First-principles data

When Ca2Zn2GeSn (P-6m2, #187) (at the lattice parameters of Sr2Zn2GeSn) is calculated with SCAN+rVV10, the mean density of states in a window of roughly ±0.2 eV centred on EF is 0.305 states/eV per atom.
When Cr5Cu (P2/m, #10) is calculated with PBEsol+DMFT, the largest long-lived d-shell local moment in the paramagnetic state is 0.473 Bohr magnetons, the maximum instantaneous local moment of a d shell is 2.095 Bohr magnetons and the quasiparticle mass enhancement factor m*/mb is 1.365.
We ran PBEsol on LaBi2O4Br (P4/mmm, #123) and found that its volume is 18.0 Å³/atom.
We ran HSE12s on B6AsP3Sb2 (P1) and found that its calculated VBM–CBM gap is 1.17 eV.